Calculated properties

Formula, Space group, System, Method, Remark, Result
(001)-oriented monoclinic HfO2 after surface hydroxylation (7.6 × 10¹⁴ OH/cm² in bridging sites), -, "surface Hf atom (bonded to 6 O, and to N of the adsorbate; 1.0 Å below the adsorbate-free surface's top heavy atom) beside intact adsorbed HfCp(NMe2)3, surface coverage 0.95 nm⁻²", HSE06 ΔSCF on r2SCAN+rVV10 geometries, "its lab check passed, but had no case like this; partly dissociated, with a bond stretched by over 18%; its calibration, in a metal, may not carry over; at best metastable, as a reacted form is lower; less sure for a transition metal in a compound", "E_B(Hf 4f7/2) (adsorbate-free surface E_vac = 0, calibrated to one experimental line) 21.46 eV"
α-cristobalite SiO2(101) with 4.9 single silanols per nm², -, "band of the symmetric N-C stretch of CH3 bonded to N (3 modes per cell) at the reacting site after the step Ge-O-H* + Hf(NMe2)4 → Ge-O-Hf(NMe2)3* + HNMe2 (earlier: GeCl4 binds at O-H and loses Cl as HCl, then H2O replaces the grafted group's Cl with OH, releasing HCl (three times)), 1.6 nm² cell", r2SCAN+rVV10, not checked against measurements; the product may have lower forms, absolute IR intensity A per cell (E-field perpendicular to the surface) 180 km/mol
bare TiN(100), -, "reaction SiH3(NiPr2) → SiH3* + NiPr2* (dissociative adsorption), 1.16 nm² cell", rev-vdW-DF2//r2SCAN+rVV10, not checked against measurements, "reaction energy at the most stable site found, from separated reactants to product -0.95 eV"
4H-silicon carbide, -, "platinum replacing silicon (Pt_Si), 4H phase, S = 3/2 center at the Si h site, net charge -1 e, local symmetry close to C_3v", DFT-HSE06, -, integrated spin density summed over all C sites 1.52 electrons; integrated spin density summed over all Pt sites 1.06 electrons; integrated spin density summed over all Si sites 0.42 electrons
otherwise bare GaAs(110), -, "reaction AsH3(g) + Cl* → AsH2* + HCl(g) (exchange with a surface group; the molecule's H atom bonds to the surface group's Cl atom, and the rest of the molecule stays on the surface) at a surface Ga atom, co-adsorbed H on an adjacent As, slab supercell with 1.35 nm² surface area per side", ωB97M-V//r2SCAN+rVV10, not checked against measurements; the barrier may be largely the molecule's release from another site, "activation energy from the adsorbed state 1.60 eV; energy of the transition state above the separated reactants 0.70 eV; reverse activation energy from the adsorbed products 0.11 eV; overall activation energy, largest rise from any state to a later one, with desorption included 1.81 eV"
amorphous gallium zinc oxide with an atomic Ga:Zn ratio of 1:2, -, "Zn atom (bonded to 5 O; 3.76 Å from the defect) at an O vacancy with one H 2.6 Å away (charge -1; as H on metal; the missing O was bonded to 4 Zn; the metals nearest to the vacant site are Zn at 1.5 Å, Zn at 1.6 Å, Zn at 1.8 Å, Zn at 2.1 Å and Zn at 3.5 Å)", DFT-r2SCAN, "such values missed their lab check; a learned potential made the glass; metals trap two of the electrons, and in HSE06 such forms are almost never as stable as charge +1", electric quadrupole interaction constant C_Q(⁶⁷Zn) 17.5 MHz; EFG asymmetry parameter η 0.11
model 2 of the a-HfO2/a-SiO2 interface with a nearby O vacancy and added H, -, "in the amorphous HfO2, 1.0 Å away from interface 1", DFT-r2SCAN, one site in one model; a lower structure may be missing; not checked against measurements, "E_b(H) referenced to H interstitial 5.0 Å inside a-HfO2, bound > 0, E_F = midgap of a-HfO2 0.65 eV"
(2×2)-O_fcc/Ir(111) at θ_O = 0.25, -, "surface Ir atom (bonded to O and 9 Ir, and to Co of the adsorbate; 1.1 Å below the adsorbate-free surface's top heavy atom) beside intact adsorbed Co(CO)3(NO), surface coverage 0.98 nm⁻²", PBEsol ΔSCF on r2SCAN+rVV10 geometries, "its lab check passed, but had no case like this; partly dissociated, with a bond stretched by over 18%; at best metastable, as a reacted form is lower", BE(Ir 4f7/2) relative to the Fermi edge with single-line experimental calibration 60.77 eV; XPS chemical shift of Ir 4f7/2 from the substrate component -0.04 eV
gas-phase protolysis Sc(MeCp)3 + HCOOH → Sc(HCOO)(MeCp)2 + MeCpH, -, MeCpH: 1-methylcyclopentadiene, ωB97X-D3(BJ), -, "Sc–C bond distance (reacting bond, first reactant) 2.50 angstrom; Sc–C Mayer bond order in the first reactant (reacting bond) 1.63; q_Hirshfeld(Sc) in the first reactant 0.42 e; separation between the H and O atoms of the second reactant's reacting bond 0.97 angstrom; H–O Mayer bond order in the second reactant (reacting bond) 0.95"
isolated slab with 6 metal-atom layers built from bulk ferroelectric Pca21 Hf0.5Zr0.5O2 in the (111) orientation, -, "polar axis c, Hf and Zr in alternate planes, with 1 × (OH⁻ added on the positive face and H⁺ added on the negative face), doped with 2 N for O and 1 O vacancy per 45 Å² cell, dopants in the outermost cation layer at the polarization's positive face", r2SCAN+rVV10, not checked against measurements; includes a lasting rearrangement of the host, min. V_O–N spacing 4.08 angstrom; smallest nitrogen–nitrogen spacing 2.80 angstrom; shortest distance from O vacancy to N 3.19 Å; mean change in the vectors of bonds distant from the dopant sites 0.00 angstrom
SiO2 on Si(110), -, "Si dangling bond (backed by three Si, a centre of the Pb family) with P in place of the Si near the interface, 0.8 Å from interface 2 on the Si side", DFT-HSE06, one site in one model; not checked against measurements, passivation reaction energy (negative if exothermic) exchanging atoms with black P and Si (Fermi level at mid-gap of Si) -1.48 eV
amorphous gallium zinc oxide with an atomic Ga:Zn ratio of 2:1, -, "O atom (bonded to 1 Ga and 3 Zn; 3.31 Å from the defect) at interstitial H (charge -1; as a hydroxyl; nearest metals Ga at 2.5 Å, Ga at 2.5 Å, Ga at 2.6 Å, Ga at 3.0 Å and Ga at 3.1 Å)", DFT-r2SCAN, such values missed their lab check; a learned potential made the glass; metals trap two of the electrons; includes a lasting rearrangement of the glass, ¹⁷O QCC (C_Q) 2.92 MHz; EFG asymmetry parameter η 0.86
clean p(2×2)-reconstructed Si(100) surface with asymmetric (buckled) dimers after uptake of 3.4 S atoms/nm², -, 1.18 nm^2 surface supercell, RPBE//r2SCAN+rVV10, "a rebuilt layer, which a real surface needn't reach; r2SCAN+rVV10 missed its lab check on level shifts", "change in vacuum level on surface modification, aligned to the potential in the slab interior 0.54 eV"
gaseous Hf(OMe)4(PMe3), -, name: tetramethoxo(trimethylphosphine)hafnium, B2GP-PLYP-D3(BJ)//ωB97X-D3(BJ), not checked against measurements, first vertical ionization energy 8.49 eV; adiabatic ionization energy 7.32 eV
rutile TiO2 codoped with 1 Sc_Ti and 1 Sb_Ti per 16 f.u., -, "energetically lowest arrangement found, zero-stress geometry, Fmm2, a_rutile ≤ b_rutile (ideal rutile cell)", DFT-PBEsol, "the same calculation in r2SCAN+rVV10 missed its lab check; functionals disagree on whether it's polar; the cell is polar, so this may be a frozen ferroelectric's response; undoped rutile TiO2 comes out much too soft", soft-mode frequency along the a axis 30 cm⁻¹; soft TO mode frequency for E ∥ b 30 cm⁻¹; c-axis soft-mode frequency 84 cm⁻¹; soft-mode fraction of the ionic dielectric constant along a 0.68; soft-mode share of the b-axis lattice permittivity 0.68; soft-mode dielectric strength normalised to the sum over all polar phonons (E ∥ c) 0.19
the reaction NiCp(NO)(g) → Ni(s) + 13/4 C(s) + 1/2 CO2(g) + 1/2 N2(g) + 5/4 CH4(g), -, -, optB88-vdW//rev-vdW-DF2, "this method missed its lab check, putting depositions too far uphill", ΔE_elec of reaction -4.29 eV; Gibbs free energy of reaction at 200 °C and 1 bar partial pressure of each gas -5.02 eV; Gibbs free energy of reaction at 300 °C and 1 bar partial pressure of each gas -5.16 eV; Gibbs free energy of reaction at 400 °C and 1 bar partial pressure of each gas -5.29 eV
Ge-doped cubic BN (F-43m) with 3.12% of the N sites substituted (2.7×10²¹ cm⁻³), -, "periodically repeated neutral impurity with 3m point symmetry, at the pure host's r2SCAN lattice constants, SOC not included", HSE06 on r2SCAN geometries, "not checked against measurements; another form is close in energy, and other methods may prefer it; other states lie between the host-like edges", "computed energy gap change due to doping, between the band edges of host character 0.433 eV; computed doped-supercell band gap (filled to empty bands, sampled k-points) 1.198 eV"
anatase TiO2, I41/amd, "Co on Ti's site, net spin 4 μB at charge -1 and 3 μB at charge -2", DFT-HSE06, "the host also self-traps holes; such barriers missed their lab check, and real ones can be far lower", "Marcus hole-capture barrier, q = -2 0.60 eV"
Si2N2O, -, "recoiling N atom, sinoite structure, axes c < b < a, bonded to 3 Si, 200-atom cell at 0 K, kicked about 3° off the line of one of its bonds, away from that neighbour, 60° from pointing at a bonded neighbour, 14° from the c axis, on a line that passes 1.1 Å from the N atom 2.5 Å ahead, one trajectory after a recoil of 15.7 eV", RPBE on r2SCAN geometries, not checked against measurements, stored energy of the relaxed damage 7.98 eV
zinc-blende ZnTe, -, "complex of aluminum replacing zinc and a tellurium vacancy (Al_Zn–V_Te), q = +1, point group Cs", PBEsol at r2SCAN's lattice, the structure may be metastable in r2SCAN, "d(Al–Zn) at the defect (64-atom host supercell, 1 k-point) 2.621 angstrom"
gallium phosphide, F-43m, "sheared along [1-10] on (111), cell otherwise free to relax", DFT-r2SCAN, -, d(Ga–P) of the most stretched bond at shear strain γ = 38.5% 2.483 angstrom
"thermal ALD of ZrSi2 on Si-terminated ZrSi2(021) (axes c < a < b) from ZrCpCl3, then Si2H6", -, "doses: 10 Pa for 2 s then 100 Pa for 10 s, with 5 s purges", a mean-field microkinetic model on r2SCAN+rVV10//rev-vdW-DF2 (worse than guessing on published processes), "this model missed its lab check; the model has no sink for the precursor's carbon, so any that stays limits growth; no growth of ZrSi2, with solid SiC favoured; that may be false, as this functional puts deposition too far uphill", net Si growth per cycle at 100 °C 0.00 atoms/nm²; net Zr growth per cycle at 100 °C 0.00 atoms/nm²; net Si growth per cycle at 200 °C 0.00 atoms/nm²; net Zr growth per cycle at 200 °C 0.00 atoms/nm²; net Si growth per cycle at 300 °C 0.00 atoms/nm²; net Zr growth per cycle at 300 °C 0.00 atoms/nm²
second intermediate in the aqueous oxidation of the Si-Si bond of SiHF2-SiH3 (a cluster model of silicon) by ClO⁻, -, "3 further explicit waters, etchant at 1 mol/L, multistep oxidation; at this point: adduct", B3LYP-D4/C-PCM, -, internuclear distance of the scissile Si–Si bond to the leaving group 2.374 angstrom; new Si–O bond length 1.816 angstrom; angle θ between the newly formed bond and the bond to the leaving group (LG) 84 degrees
clean Rh(111), -, "reaction CCTBA → CO* + C11H10Co2O5* (dissociative adsorption), periodic surface cell, 0.99 nm²", r2SCAN+rVV10, not checked against measurements; r2SCAN+rVV10's magnetism here may be an artefact, "E_ads of the unreacted molecule (negative = bound) -4.96 eV; reaction energy at the most stable site found, from separated reactants to product -4.11 eV"